First-principles data

| compound | case | method | remark | electronic free energy relative to AbBcBbA BcCaCcB stacking with 3×10¹³ electrons per cm² [meV per unit cell] |
|---|---|---|---|---|
| parallel bilayer of WSi2N4 midway between AbBcBbA BcCaCcB and AbBcBbA CaAbAaC stacking | anions in capital letters, lowest plane first, gate-doped equally from both sides, carrier distribution at 300 K, atoms not allowed to move | r2SCAN+rVV10 | not checked against measurements | 12.72 |